Relaxed structures from a DFT study of an O vacancy near the interface of amorphous Al2O3 on monolayer WSe2

They can include metastable forms and reference structures, such as a clean host or a free molecule. Learned potentials proposed many of the starting structures, and made any amorphous part.

A periodic cell (Al64H8O99Se32W16, charge +1, net moment 1 μB), relaxed in r2SCAN+rVV10:
219
Lattice="13.1978 0 0 0 11.4296 0 0 0 19.3007" pbc="T T T"
Se 3.973 0.967 1.547
Se 3.977 6.654 1.526
Se 7.29 6.662 1.545
Se 2.316 9.538 1.534
Se 5.627 9.54 1.517
Se 0.684 0.955 1.599
Se 7.289 0.977 1.557
Se 10.582 0.977 1.604
Se 2.315 3.816 1.563
Se 5.632 3.811 1.561
Se 8.925 3.833 1.606
Se 12.205 3.856 1.641
Se 0.66 6.679 1.579
Se 10.575 6.701 1.609
Se 8.937 9.544 1.552
Se 12.218 9.553 1.572
W 2.343 0.005 3.224
W 5.627 0.012 3.205
W 8.917 0.01 3.237
W 3.973 2.868 3.227
W 7.274 2.869 3.247
W 2.337 5.721 3.219
W 5.627 5.724 3.214
W 0.678 8.594 3.223
W 3.979 8.568 3.177
W 7.267 8.579 3.191
W 10.575 8.601 3.249
W 12.233 0.012 3.26
W 0.685 2.874 3.26
W 10.564 2.876 3.28
W 8.921 5.737 3.257
W 12.218 5.749 3.279
Se 5.608 9.526 4.847
Se 10.562 0.95 4.926
Se 0.705 0.961 4.903
Se 3.989 0.959 4.889
Se 7.259 0.954 4.899
Se 2.34 3.829 4.911
Se 5.616 3.827 4.899
Se 8.904 3.828 4.934
Se 12.23 3.829 4.942
Se 0.702 6.689 4.891
Se 3.984 6.68 4.869
Se 7.255 6.698 4.889
Se 10.563 6.707 4.932
Se 2.359 9.513 4.861
Se 8.886 9.522 4.873
Se 12.237 9.539 4.913
H 1.402 7.536 7.019
H 1.769 11.091 7.076
H 9.558 6.221 7.405
O 12.371 0.578 7.681
H 7.445 8.517 7.703
O 9.697 10.267 7.729
O 6.962 9.358 7.795
O 1.512 10.529 7.816
O 9.465 5.432 7.944
Al 10.63 0.404 7.96
O 1.399 2.262 7.994
O 1.325 7.618 7.985
O 6.871 6.128 8.145
O 4.227 7.501 8.117
O 9.109 1.13 8.213
O 6.623 0.472 8.329
O 11.63 3.197 8.349
O 7.083 3.394 8.319
O 12.127 8.945 8.311
O 4.278 1.929 8.429
O 12.058 5.962 8.357
Al 8.029 10.888 8.36
Al 12.962 2.163 8.486
O 4.394 4.718 8.538
Al 5.324 8.929 8.501
Al 13.02 10.524 8.537
O 4.232 10.302 8.627
Al 5.387 3.283 8.697
Al 12.866 7.372 8.712
Al 10.916 4.718 8.834
Al 7.948 4.966 8.816
Al 5.363 6.297 8.891
Al 5.061 0.412 9.002
Al 2.728 7.329 9.029
Al 10.554 9.425 9.005
Al 2.619 2.013 9.132
Al 8.274 2.334 9.096
Al 2.456 10.285 9.37
O 9.324 3.702 9.549
O 11.333 10.995 9.605
O 2.304 5.841 9.846
O 5.929 8.009 9.844
O 9.769 8.208 9.898
O 0.71 10.071 10.009
O 2.701 0.472 10.057
O 8.35 10.466 10.103
Al 3.599 4.611 10.191
O 2.877 8.669 10.21
O 13.099 1.718 10.287
O 2.477 3.179 10.518
O 5.313 3.351 10.528
O 0.099 7.414 10.47
O 7.772 1.73 10.646
O 7.603 5.019 10.671
O 10.635 5.504 10.673
O 4.915 5.896 10.655
O 5.11 0.616 10.751
Al 11.908 0.597 11.034
Al 0.981 5.941 11.081
Al 8.496 8.949 11.128
O 0.046 4.418 11.256
Al 9.235 4.421 11.252
Al 10.674 7.272 11.29
Al 8.56 0.256 11.443
Al 13.183 9.187 11.38
Al 6.181 1.799 11.534
Al 0.877 2.763 11.545
Al 5.727 7.619 11.514
Al 6.034 4.713 11.582
Al 3.54 0.601 11.694
O 10.268 0.91 11.662
O 11.456 8.885 11.743
O 9.057 7.452 12
Al 2.995 8.683 11.992
O 6.87 8.897 12.052
O 10.468 3.461 12.179
Al 11.72 4.757 12.168
O 12.676 10.881 12.212
O 3.611 10.341 12.428
O 1.976 6.101 12.468
O 9.06 10.08 12.491
O 7.075 0.431 12.56
O 1.897 1.006 12.566
O 11.654 6.511 12.642
O 4.339 7.745 12.641
O 1.312 8.819 12.558
O 6.616 3.257 12.657
O 6.404 6.311 12.667
O 4.292 1.862 12.844
O 12.714 1.956 12.816
O 4.496 4.693 12.983
O 8.74 5.081 13.132
Al 10.786 9.975 13.116
Al 10.545 1.908 13.217
Al 8.073 6.712 13.167
O 1.686 3.467 13.296
Al 0.386 0.397 13.487
Al 2.72 4.957 13.527
Al 7.32 9.608 13.647
O 8.759 2.186 13.806
O 12.263 4.439 13.84
Al 4.943 6.426 13.824
Al 5.209 3.137 13.925
Al 7.954 3.752 13.925
Al 2.722 1.904 13.978
O 10.828 0.097 14.054
Al 7.534 0.968 14.152
Al 0.043 3.046 14.235
Al 3.962 10.326 14.16
Al 11.803 7.055 14.288
Al 1.207 8.867 14.314
O 7.829 7.975 14.382
O 10.966 8.678 14.407
O 5.603 9.924 14.635
O 0.497 10.439 14.707
O 3.424 6.036 14.783
O 7.953 10.834 14.798
O 3.362 0.393 14.916
O 0.995 1.67 14.917
O 6.162 1.768 14.94
O 11.158 2.376 14.907
O 6.526 4.275 14.864
O 2.91 9.029 14.86
O 3.666 3.159 14.969
O 0.231 7.535 14.958
Al 11.227 4.162 15.317
O 11.057 5.992 15.499
O 5.707 6.862 15.474
Al 10.735 0.649 15.757
O 9.42 4.157 15.89
O 12.93 3.65 16.076
Al 7.53 7.606 16.123
Al 10.567 8.908 16.163
Al 4.229 6.288 16.338
O 9.038 1.212 16.367
Al 5.802 10.128 16.423
Al 8.292 10.914 16.543
O 12.334 0.523 16.556
Al 6.563 4.68 16.568
O 9.375 7.7 16.564
Al 0.225 10.515 16.554
O 9.981 10.474 16.553
Al 3.257 0.426 16.696
Al 6.093 1.743 16.716
Al 3.562 3.385 16.726
Al 9.62 5.931 16.688
Al 3.043 8.887 16.689
Al 0.496 1.831 16.767
Al 0.975 4.729 16.802
Al 0.185 7.714 16.797
O 7.188 9.184 16.847
O 7.735 5.945 16.867
O 12.165 9 16.904
Al 8.969 2.821 17.011
O 4.786 4.696 17.017
O 1.349 9.077 16.995
O 4.112 10.295 16.998
O 6.649 0.139 17.085
O 1.568 0.353 17.154
O 4.348 1.807 17.177
O 7.162 3.09 17.25
O 1.887 3.2 17.271
O 3.654 7.48 17.378
O 0.286 6.153 17.501
O 10.469 5.44 18.147
O 10.244 2.853 18.203
H 11.376 5.77 18.218
H 11.747 2.366 18.288
O 12.76 2.229 18.356
H 10.42 3.814 18.395
H 13.088 2.885 18.987

A periodic cell (Al64H8O99Se32W16, charge +2), relaxed in r2SCAN+rVV10:
219
Lattice="13.1978 0 0 0 11.4296 0 0 0 19.3007" pbc="T T T"
Se 3.826 6.699 1.541
Se 2.166 9.578 1.54
Se 5.477 9.587 1.534
Se 0.522 1.01 1.599
Se 3.825 1.018 1.556
Se 7.131 1.029 1.577
Se 10.424 1.023 1.64
Se 2.172 3.867 1.586
Se 5.48 3.859 1.585
Se 8.764 3.882 1.641
Se 12.057 3.884 1.632
Se 0.506 6.718 1.589
Se 7.131 6.708 1.57
Se 8.775 9.596 1.569
Se 12.066 9.598 1.574
Se 10.42 6.746 1.668
W 2.19 0.054 3.221
W 5.472 0.06 3.221
W 3.822 2.912 3.246
W 2.182 5.774 3.234
W 5.471 5.773 3.237
W 0.52 8.637 3.227
W 3.828 8.613 3.188
W 7.114 8.626 3.212
W 8.751 0.056 3.258
W 12.088 0.052 3.265
W 0.525 2.927 3.268
W 7.117 2.913 3.274
W 10.42 2.936 3.306
W 8.751 5.78 3.291
W 12.079 5.773 3.295
W 10.423 8.67 3.263
Se 0.556 1.008 4.902
Se 3.828 1 4.902
Se 7.1 1 4.924
Se 10.422 0.992 4.935
Se 2.184 3.877 4.924
Se 5.459 3.873 4.923
Se 0.546 6.738 4.906
Se 3.823 6.731 4.887
Se 7.094 6.75 4.918
Se 10.418 6.758 4.937
Se 2.202 9.561 4.858
Se 5.452 9.574 4.867
Se 8.733 9.572 4.893
Se 12.091 9.589 4.924
Se 8.75 3.872 4.963
Se 12.086 3.874 4.968
H 1.462 7.616 7.028
H 1.797 11.117 7.109
H 9.594 6.199 7.406
O 12.387 0.535 7.67
H 7.464 8.465 7.694
O 9.721 10.215 7.706
O 6.986 9.31 7.777
O 1.541 10.508 7.812
Al 10.65 0.351 7.942
O 9.503 5.403 7.937
O 1.426 2.195 7.981
O 1.371 7.602 7.993
O 6.904 6.087 8.128
O 4.258 7.463 8.11
O 9.134 1.079 8.203
O 6.648 0.419 8.31
O 11.67 3.166 8.328
O 7.116 3.352 8.301
O 12.101 5.929 8.336
O 12.166 8.903 8.281
Al 8.055 10.837 8.349
O 4.305 1.885 8.411
Al 12.987 2.117 8.473
O 4.423 4.678 8.511
Al 5.351 8.892 8.492
Al 13.049 10.482 8.525
O 4.251 10.258 8.618
Al 5.416 3.242 8.668
Al 12.908 7.336 8.702
Al 10.96 4.686 8.812
Al 7.983 4.926 8.797
Al 5.396 6.257 8.871
Al 5.087 0.365 8.981
Al 2.769 7.291 9.036
Al 10.59 9.369 8.969
Al 2.649 1.964 9.119
Al 8.31 2.296 9.079
Al 2.481 10.242 9.369
O 9.364 3.661 9.529
O 11.356 10.938 9.588
O 2.331 5.799 9.84
O 5.964 7.972 9.832
O 9.822 8.164 9.888
O 0.734 10.024 9.999
O 2.721 0.43 10.056
O 8.388 10.419 10.091
Al 3.627 4.565 10.161
O 2.907 8.629 10.22
O 13.112 1.672 10.28
O 2.502 3.134 10.503
O 5.338 3.313 10.5
O 0.122 7.373 10.468
O 7.807 1.683 10.626
O 4.941 5.859 10.631
O 5.136 0.565 10.729
O 7.644 4.978 10.655
O 10.689 5.462 10.661
Al 11.929 0.532 11.006
Al 1.017 5.906 11.083
Al 8.54 8.904 11.113
Al 9.285 4.386 11.22
O 0.097 4.373 11.267
Al 10.729 7.235 11.281
Al 8.596 0.214 11.427
Al 0.019 9.154 11.382
Al 6.209 1.748 11.497
Al 0.904 2.702 11.522
Al 6.06 4.686 11.546
Al 5.76 7.592 11.503
Al 3.57 0.561 11.681
O 10.306 0.864 11.665
O 11.494 8.854 11.754
O 9.107 7.411 11.983
Al 3.017 8.64 12.003
O 6.912 8.858 12.04
O 10.502 3.418 12.172
Al 11.758 4.714 12.157
O 12.725 10.861 12.202
O 3.626 10.309 12.43
O 7.109 0.388 12.541
O 2.021 6.092 12.466
O 9.091 10.038 12.489
O 1.928 1.006 12.564
O 6.647 3.209 12.604
O 6.446 6.281 12.647
O 11.703 6.47 12.638
O 4.375 7.712 12.641
O 1.332 8.792 12.574
O 4.337 1.824 12.817
O 12.768 1.951 12.843
O 4.551 4.669 12.959
O 8.791 5.048 13.118
Al 8.115 6.68 13.147
Al 10.813 9.924 13.122
Al 10.598 1.868 13.218
O 1.764 3.466 13.331
Al 0.414 0.379 13.482
Al 2.797 4.949 13.503
Al 7.376 9.584 13.622
O 8.791 2.144 13.805
Al 7.965 3.695 13.808
O 12.296 4.397 13.833
Al 4.992 6.408 13.822
Al 5.258 3.099 13.886
Al 2.79 1.886 13.969
O 10.882 0.045 14.059
Al 7.557 0.928 14.132
Al 0.167 3.076 14.22
Al 3.989 10.298 14.159
Al 11.86 7.008 14.286
Al 1.224 8.847 14.331
O 7.907 7.954 14.363
O 11.012 8.627 14.411
O 5.632 9.902 14.631
O 0.508 10.426 14.734
O 6.602 4.241 14.804
O 3.481 5.966 14.813
O 7.991 10.807 14.79
O 3.389 0.375 14.908
O 1.029 1.654 14.936
O 6.194 1.734 14.92
O 11.15 2.312 14.937
O 3.764 3.124 14.944
O 2.929 9.012 14.868
O 0.274 7.496 14.983
Al 11.283 4.097 15.303
O 5.757 6.897 15.434
O 11.103 5.942 15.493
Al 10.73 0.597 15.758
O 12.986 3.59 16.042
O 9.542 4.123 15.991
Al 7.557 7.594 16.086
Al 10.614 8.87 16.16
Al 4.319 6.283 16.349
O 9.07 1.157 16.409
Al 5.814 10.095 16.418
Al 6.684 4.635 16.5
O 9.998 10.423 16.538
Al 8.304 10.855 16.541
Al 9.649 5.904 16.602
O 9.435 7.668 16.598
Al 0.234 10.452 16.584
Al 3.27 0.432 16.684
O 12.3 0.469 16.657
Al 0.365 1.739 16.695
Al 6.116 1.704 16.695
Al 3.771 3.476 16.674
Al 3.071 8.871 16.696
O 7.804 5.927 16.777
Al 0.211 7.65 16.827
O 7.223 9.164 16.832
O 12.203 8.969 16.914
Al 8.981 2.771 17.004
O 4.992 4.735 16.987
O 1.376 9.041 17.023
O 4.123 10.298 16.995
O 6.663 0.105 17.077
O 2.343 4.201 17.123
O 1.573 0.385 17.151
O 4.363 1.825 17.17
O 7.202 3.045 17.213
Al 0.682 4.474 17.351
O 3.727 7.481 17.371
O 0.23 6.115 17.561
O 0.344 2.818 18.189
O 10.402 5.395 18.172
O 10.155 2.966 18.274
H 10.391 4.381 18.421
H 10.554 5.975 18.94
H 10.369 2.316 18.953
H 0.79 2.528 18.995

A periodic cell (Al64H8O99Se32W16, charge +2), relaxed in r2SCAN+rVV10:
219
Lattice="13.1978 0 0 0 11.4296 0 0 0 19.3007" pbc="T T T"
Se 0.379 1.442 1.549
Se 3.7 1.44 1.518
Se 7.004 1.44 1.549
Se 2.032 4.289 1.548
Se 3.696 7.123 1.529
Se 2.038 9.996 1.519
Se 5.354 10 1.516
Se 11.933 9.998 1.545
Se 10.295 1.405 1.634
Se 5.351 4.286 1.552
Se 8.64 4.296 1.589
Se 11.937 4.293 1.593
Se 0.378 7.138 1.554
Se 7 7.131 1.553
Se 10.285 7.151 1.582
Se 8.646 10.002 1.552
W 2.051 0.494 3.177
W 5.341 0.478 3.192
W 8.623 0.467 3.237
W 11.966 0.459 3.234
W 0.395 3.34 3.235
W 3.691 3.334 3.207
W 6.989 3.332 3.234
W 2.043 6.192 3.209
W 5.34 6.189 3.218
W 8.64 6.196 3.248
W 11.938 6.196 3.246
W 0.385 9.046 3.201
W 3.707 9.039 3.173
W 6.987 9.048 3.203
W 10.294 9.054 3.232
W 10.292 3.343 3.259
Se 2.062 10.008 4.804
Se 0.418 1.427 4.877
Se 3.69 1.425 4.862
Se 6.971 1.423 4.892
Se 10.303 1.411 4.901
Se 2.05 4.29 4.889
Se 5.329 4.284 4.89
Se 8.627 4.283 4.914
Se 11.949 4.291 4.922
Se 0.402 7.153 4.885
Se 3.688 7.154 4.869
Se 6.978 7.155 4.888
Se 10.291 7.156 4.915
Se 5.33 10.003 4.855
Se 8.626 9.995 4.879
Se 11.953 9.991 4.894
H 1.975 10.478 7.016
H 1.892 7.157 7.231
H 7.593 8.503 7.436
O 12.482 0.377 7.713
O 7.078 9.283 7.706
H 9.612 6.356 7.753
O 9.57 5.406 7.912
O 9.912 9.928 7.914
O 1.687 10.261 7.914
O 9.239 0.81 8.05
O 1.503 2.079 7.988
Al 10.783 0.057 8.095
O 6.982 3.199 8.139
O 6.919 5.878 8.107
O 12.22 5.917 8.229
O 1.666 7.208 8.17
Al 8.243 10.642 8.349
O 4.361 1.709 8.434
O 11.841 3.145 8.365
O 4.424 7.338 8.443
O 12.383 8.776 8.375
O 6.867 0.438 8.481
Al 13.062 1.984 8.476
Al 5.577 8.735 8.619
Al 13.186 10.368 8.627
Al 8.087 1.922 8.712
Al 5.346 3.127 8.687
Al 8.066 4.702 8.666
Al 11.091 4.675 8.677
Al 13.129 7.203 8.75
O 4.483 10.116 8.715
O 4.293 4.521 8.754
Al 5.407 5.922 8.82
Al 5.219 0.26 9.063
Al 2.692 1.808 9.14
O 9.284 3.327 9.052
Al 10.795 9.089 9.28
Al 2.916 7.067 9.427
Al 2.633 10.093 9.433
O 9.526 7.908 9.635
O 11.471 10.85 9.702
O 6.507 8.125 9.974
O 2.866 0.28 10.082
O 0.875 9.945 10.129
O 8.366 10.314 10.141
O 0.008 1.487 10.261
O 10.751 5.277 10.431
O 3.09 8.575 10.355
O 5.468 3.198 10.518
O 2.63 5.681 10.518
O 0.498 7.174 10.504
O 8.03 1.777 10.585
O 2.555 2.875 10.595
Al 3.776 4.248 10.65
O 7.802 4.63 10.637
O 5.345 5.924 10.613
Al 8.174 8.59 10.75
O 5.255 0.547 10.803
Al 9.069 3.364 10.791
O 11.525 8.499 10.926
Al 10.486 6.998 11.029
Al 12.003 0.444 11.159
Al 0.048 8.901 11.309
O 0.092 4.198 11.418
Al 1.056 5.723 11.39
Al 8.706 0.002 11.489
Al 6.401 1.724 11.457
Al 5.838 7.489 11.517
Al 0.924 2.436 11.579
Al 6.239 4.63 11.56
Al 3.624 0.53 11.719
O 10.324 0.683 11.766
O 8.931 7.293 11.845
Al 11.498 4.591 11.931
O 10.318 3.206 11.995
Al 3.089 8.724 12.107
O 6.872 8.809 12.205
O 12.485 10.437 12.339
O 7.263 0.443 12.514
O 4.343 4.419 12.458
O 11.577 6.41 12.519
O 3.679 10.327 12.543
O 1.827 0.854 12.554
O 4.396 7.665 12.634
O 1.375 8.622 12.598
O 9.161 9.958 12.595
O 12.556 1.575 12.657
O 6.709 3.15 12.657
O 6.467 6.185 12.808
O 4.264 1.708 12.932
O 1.504 5.642 13.156
Al 8.193 6.627 13.236
Al 10.836 10.07 13.211
Al 10.731 1.81 13.311
O 1.834 3.272 13.255
Al 0.309 0.328 13.61
O 11.951 4.136 13.584
Al 3.051 4.689 13.635
O 8.902 5.132 13.612
Al 7.67 9.491 13.617
Al 0.463 4.266 13.846
Al 5.303 2.896 13.903
Al 8.042 3.711 13.934
Al 2.644 1.768 14.003
O 8.873 2.146 13.957
Al 5.178 6.758 13.988
O 10.9 0.088 14.212
Al 7.634 0.902 14.155
Al 11.757 6.996 14.173
O 11.011 8.639 14.33
Al 1.196 8.779 14.348
Al 3.995 10.315 14.281
O 7.994 7.913 14.438
O 3.809 5.894 14.726
O 6.534 4.141 14.838
O 5.562 9.837 14.806
O 0.47 10.332 14.793
O 7.982 10.776 14.836
O 0.98 1.542 14.892
O 6.207 1.627 14.938
O 3.741 3.24 14.87
O 2.905 8.972 14.895
O 3.361 0.369 15.009
O 0.195 7.443 14.963
O 11.265 2.251 15.229
Al 11.345 4.049 15.255
O 11.126 5.918 15.414
O 0.071 4.232 15.576
O 5.839 7.028 15.628
Al 10.725 0.575 15.922
O 9.599 4.077 16.032
Al 10.607 8.836 16.124
Al 7.633 7.58 16.183
Al 4.388 6.232 16.414
Al 0.351 1.532 16.523
Al 6.747 4.574 16.525
Al 5.803 10.024 16.539
O 9.076 1.1 16.575
Al 9.704 5.848 16.565
O 9.477 7.616 16.589
O 9.979 10.362 16.552
Al 8.286 10.809 16.614
Al 6.14 1.661 16.724
Al 3.811 3.501 16.664
Al 3.042 8.827 16.731
Al 0.209 10.326 16.65
O 12.295 0.31 16.771
Al 3.265 0.392 16.777
O 7.859 5.87 16.817
Al 0.144 7.584 16.804
O 12.165 8.897 16.917
O 7.279 9.155 16.93
O 5.068 4.706 17.034
O 1.341 8.934 17.049
O 4.356 1.842 17.138
Al 9.04 2.756 17.066
O 2.466 4.408 17.088
Al 0.775 4.582 17.137
O 4.086 10.246 17.111
O 6.635 0.065 17.151
O 1.562 0.305 17.191
O 7.238 2.991 17.228
O 3.642 7.394 17.361
O 0.228 2.901 17.715
O 0.096 6.095 17.654
O 10.657 5.508 18.117
H 11.617 5.771 18.095
O 10.159 3.074 18.347
H 10.572 4.52 18.387
H 0.261 2.608 18.642
H 10.293 2.477 19.094

A periodic cell (Al64H8O99Se32W16), relaxed in r2SCAN+rVV10:
219
Lattice="13.1978 0 0 0 11.4296 0 0 0 19.3007" pbc="T T T"
Se 3.984 1.01 1.539
Se 7.302 1.02 1.544
Se 3.989 6.696 1.516
Se 7.303 6.704 1.534
Se 2.329 9.58 1.526
Se 5.64 9.583 1.506
Se 8.951 9.586 1.54
Se 0.701 0.997 1.591
Se 10.598 1.017 1.59
Se 2.327 3.856 1.552
Se 5.643 3.854 1.551
Se 8.938 3.876 1.594
Se 12.221 3.896 1.628
Se 0.672 6.719 1.566
Se 10.589 6.741 1.594
Se 12.232 9.594 1.561
W 2.356 0.046 3.218
W 5.64 0.055 3.193
W 8.931 0.053 3.223
W 12.247 0.053 3.249
W 3.985 2.911 3.218
W 7.286 2.911 3.234
W 2.349 5.763 3.209
W 5.641 5.767 3.204
W 8.935 5.78 3.246
W 0.691 8.634 3.214
W 3.993 8.611 3.166
W 7.28 8.622 3.18
W 10.588 8.641 3.238
W 0.698 2.915 3.25
W 10.578 2.918 3.266
W 12.23 5.789 3.267
Se 5.622 9.57 4.836
Se 0.715 1.002 4.897
Se 4.004 1.001 4.881
Se 7.274 0.998 4.886
Se 10.576 0.993 4.911
Se 2.352 3.87 4.902
Se 5.63 3.87 4.888
Se 8.918 3.869 4.921
Se 12.241 3.87 4.931
Se 0.714 6.731 4.882
Se 3.997 6.723 4.859
Se 7.269 6.741 4.878
Se 10.576 6.747 4.923
Se 2.372 9.552 4.852
Se 8.901 9.567 4.861
Se 12.248 9.581 4.903
H 1.454 7.386 7.098
H 1.763 11.075 7.061
H 9.55 6.232 7.434
O 12.372 0.569 7.686
H 7.437 8.493 7.697
O 9.716 10.25 7.738
O 6.959 9.338 7.762
O 1.509 10.501 7.793
O 9.454 5.42 7.938
Al 10.64 0.39 8.012
O 1.4 2.26 7.986
O 6.853 6.086 8.118
O 1.353 7.502 8.057
O 9.108 1.111 8.194
O 4.213 7.482 8.163
O 6.631 0.452 8.296
O 11.631 3.189 8.339
O 7.051 3.372 8.312
O 12.143 8.922 8.318
Al 8.033 10.86 8.346
O 4.277 1.928 8.412
O 12.036 5.959 8.35
Al 12.967 2.159 8.496
Al 5.323 8.917 8.505
Al 13.024 10.51 8.536
O 4.339 4.721 8.597
O 4.237 10.299 8.591
Al 5.354 3.298 8.713
Al 12.869 7.343 8.749
Al 10.907 4.704 8.831
Al 7.937 4.936 8.808
Al 5.362 6.274 8.893
Al 5.067 0.408 8.972
Al 10.571 9.408 9.017
Al 2.62 2.021 9.129
Al 8.243 2.3 9.075
Al 2.748 7.285 9.139
Al 2.462 10.279 9.348
O 9.307 3.667 9.517
O 11.348 10.985 9.618
O 5.982 8.022 9.831
O 9.779 8.187 9.897
O 2.7 0.464 10.034
O 0.722 10.049 9.99
O 2.369 5.874 10.118
O 8.344 10.435 10.087
O 2.902 8.698 10.215
O 13.108 1.728 10.289
Al 3.658 4.582 10.345
O 2.484 3.16 10.526
O 5.306 3.352 10.537
O 0.084 7.404 10.503
O 7.759 1.689 10.624
O 4.992 5.913 10.649
O 5.109 0.606 10.717
O 7.613 4.993 10.659
O 10.62 5.473 10.66
Al 11.93 0.615 11.074
Al 8.468 8.92 11.118
Al 9.224 4.38 11.23
Al 0.946 5.965 11.241
O 0.026 4.416 11.262
Al 10.666 7.248 11.293
Al 8.547 0.223 11.433
Al 13.18 9.201 11.382
Al 6.174 1.772 11.536
Al 5.736 7.594 11.497
Al 0.903 2.785 11.556
Al 6.068 4.702 11.619
Al 3.54 0.605 11.675
O 10.256 0.866 11.654
O 11.454 8.864 11.767
O 9.043 7.428 11.985
Al 3.02 8.729 11.991
O 6.848 8.898 12.049
O 10.441 3.409 12.146
Al 11.686 4.715 12.163
O 12.712 10.863 12.188
O 3.648 10.357 12.426
O 7.062 0.393 12.543
O 1.334 8.87 12.533
O 9.039 10.048 12.48
O 1.896 0.997 12.551
O 6.676 3.198 12.637
O 11.617 6.467 12.648
O 4.304 7.693 12.583
O 6.442 6.337 12.655
O 4.306 1.852 12.804
O 12.647 1.888 12.807
O 1.66 6.182 12.773
O 4.652 4.663 12.894
O 8.749 5.054 13.139
Al 10.739 9.916 13.134
Al 10.529 1.855 13.207
Al 8.089 6.692 13.183
O 1.609 3.435 13.261
Al 0.395 0.373 13.481
Al 7.309 9.581 13.646
Al 4.885 6.302 13.717
O 8.755 2.132 13.806
O 12.187 4.369 13.838
Al 2.711 1.947 13.938
Al 5.192 3.165 13.873
Al 7.963 3.706 13.911
O 10.812 0.029 14.055
Al 7.505 0.94 14.135
Al 2.039 5.145 14.113
Al 0.002 2.997 14.222
Al 3.957 10.34 14.164
Al 11.777 7.015 14.294
Al 1.194 8.856 14.282
O 7.87 7.973 14.384
O 10.922 8.624 14.42
O 5.589 9.902 14.637
O 0.484 10.422 14.707
O 3.475 6.035 14.784
O 2.895 9.03 14.839
O 7.938 10.813 14.793
O 3.34 0.402 14.896
O 0.964 1.638 14.901
O 6.144 1.734 14.925
O 11.095 2.308 14.896
O 3.69 3.126 14.947
O 6.55 4.228 14.857
O 0.19 7.562 14.943
Al 11.178 4.088 15.327
O 5.776 6.818 15.432
O 11.041 5.939 15.504
Al 10.714 0.613 15.752
O 9.401 4.113 15.915
O 12.803 3.532 16.114
Al 7.514 7.565 16.108
Al 10.552 8.87 16.178
Al 4.316 6.316 16.301
O 9.023 1.173 16.393
Al 5.784 10.1 16.423
Al 0.918 4.739 16.466
Al 6.559 4.65 16.55
Al 0.215 10.507 16.55
Al 8.272 10.885 16.538
O 12.308 0.503 16.573
O 9.365 7.661 16.588
O 9.958 10.434 16.556
Al 3.233 0.428 16.671
Al 6.073 1.713 16.693
Al 0.46 1.846 16.748
Al 3.563 3.364 16.684
Al 9.615 5.895 16.707
Al 3.032 8.878 16.662
Al 0.182 7.695 16.783
O 7.168 9.149 16.842
O 7.733 5.907 16.892
O 12.153 8.975 16.915
Al 8.943 2.781 17.033
O 4.771 4.693 16.993
O 1.343 9.065 16.997
O 4.088 10.294 16.979
O 6.629 0.11 17.086
O 1.549 0.364 17.148
O 4.332 1.791 17.178
O 1.877 3.281 17.176
O 7.135 3.056 17.256
O 3.7 7.489 17.342
O 0.339 6.108 17.407
O 10.209 2.825 18.235
O 10.491 5.42 18.162
H 11.42 5.695 18.16
H 11.786 2.337 18.311
O 12.79 2.219 18.396
H 10.401 3.785 18.406
H 13.109 3.005 18.863
